formula & symmetry & case & theory & remark & result \\
\hline
dried amorphous SiO₂ surface exposing strained Si sites (free OH density 1.4 nm⁻²) & - & reaction BuSH → SBu* + H* (by S-H scission, opening one of the surface's Si-O bonds; BuSH = butanethiol), 1.45 nm² cell & r2SCAN+rVV10 & one patch of a glass that a learned potential made; the slab has a lower form & H–O separation at the saddle point for the bond that forms 1.43 Å; S–Si separation at the saddle point for the bond that forms 2.24 Å; S–H separation at the saddle point for the bond that breaks 1.49 Å; O–Si separation at the saddle point for the bond that breaks 2.02 Å; lower limit of the transition-state imaginary frequency 777 cm-1; zero-point correction to the TS energy referenced to the separated reactants -0.02 eV \\
InGaZnO₄ in the amorphous phase & - & Ga atom (bonded to 4 O; 2.36 Å from the defect) at an O vacancy (charge +2; the missing O was bonded to 3 In and 1 Ga; nearest metals In at 2.2 Å, Ga at 2.4 Å, In at 2.4 Å, In at 2.6 Å and Ga at 3.4 Å) & r²SCAN & not checked against measurements; a learned potential made the glass; without the cell's charged background, about 0.2 eV higher per unit of positive charge; with the core hole its sign may differ & Ga 1s XPS binding energy shift (initial-state approximation) referenced to the mean of all Ga sites in the defect-free film 0.70 eV; Ga 1s binding energy shift in the initial-state approximation, relative to the same atom without the defect 0.38 eV \\
bare Ru(0001) & - & reaction Ru(tmm)(CO)3 → C7H5O3Ru* + H* (by C-H scission; Ru(tmm)(CO)3 = tricarbonyl(trimethylenemethane)ruthenium) at a full inhibitor layer of trimethylamine (bound by NMe3 → C3H8N* + ½ H2; 3.2 per nm²), less one molecule per cell,, 1.57 nm² cell, gas at 10 Pa & transition-state theory on r2SCAN+rVV10 & not checked against measurements; from a constrained structure, not a true saddle; other bonds change too; the rate leaves out the wait in a deeper state, so may be far too fast; the top may be a constrained point on the way into the layer; with estimated vibrations & log10 of the site-normalised net rate (s⁻¹) at 150 °C, parallel reactions not considered 3.9; log10 of the site-normalised net rate (s⁻¹) at 250 °C, parallel reactions not considered 3.1; log10 of the site-normalised net rate (s⁻¹) at 350 °C, parallel reactions not considered 2.6 \\
otherwise hydrogen-terminated Si(110) surface & - & band of the wag of SiH2 bonded to two Si (one mode per cell) at the reacting site before the step Si2H5* → SiH* + SiH4(g) (at two bonded surface atoms (Si-Si2H5 and Si-H)), 1.3 nm² cell & r2SCAN+rVV10 & not checked against measurements; this method's intensities are noisy on Si and Ge, and weak ones by twofold or more & out-of-plane IR intensity per cell 67 km/mol \\
gas-phase dissociation BH3(py) → BH3 + pyridine & - & py: pyridine & ωB97M-V//ωB97X-D3(BJ) & not checked against measurements & bond dissociation energy at 0 K 1.34 eV \\
IrSi & Pnma & V(Si) & PBEsol + transition-state theory with r2SCAN vibrations & the same calculation in r2SCAN missed its lab check on diffusion in compounds; the perfect crystal would probably distort at 0 K; a lower path may exist; the crystal distorts easily, so it may depend on the cell; an unusually small prefactor, for which the harmonic approximation is untested & log10(D_defect,c / cm² s⁻¹) at 300 °C -16.7 \\
amorphous SiO₂ with one OH group per six Si atoms (Si₃₆O₇₅H₆ model) & - & one H2O molecule, at one cell's bottleneck, in a ring of 12 Si and 12 O atoms, centred 2.13 Å from the nearest atom of the undisturbed glass, closest contact H to O 1.93 Å & transition-state theory on r2SCAN+rVV10 & not checked against measurements; the glass is a bond-switching model; a lower path may be missing; uncertain by an order of magnitude or more; a real film may be far more permeable & log10(P in mol/m/s/Pa) for the given cell, dilute-gas regime, 200 °C -17.6; log10(P in mol/m/s/Pa) for the given cell, dilute-gas regime, 400 °C -17.0 \\
gaseous BaO & - & name: barium monoxide & binary-encounter-Bethe (BEB) theory on Hartree-Fock orbitals with an ωB97M-V threshold & not checked against measurements; too low, as an outer core shell is left out & electron-impact total ionization cross section (TICS) at 50 eV 8.82 Å²; electron-impact total ionization cross section (TICS) at 70 eV 8.64 Å²; electron-impact total ionization cross section (TICS) at 100 eV 7.99 Å²; electron-impact total ionization cross section (TICS) at 200 eV 5.99 Å²; electron-impact total ionization cross section (TICS) at 500 eV 3.39 Å²; electron-impact total ionization cross section (TICS) at 1000 eV 2.02 Å² \\